First-principles data

RuAl (CsCl structure) Σ3 (112)[11̄0] STGB containing Cu substituted for Al (with 1.15 solute atoms per square nanometre) was studied in DFT-PBEsol (remark: not checked against measurements; a lower, rearranged form isn't counted), where its segregation energy from the same sort of site in bulk RuAl (negative if bound) (most stable site) equals -0.33 eV.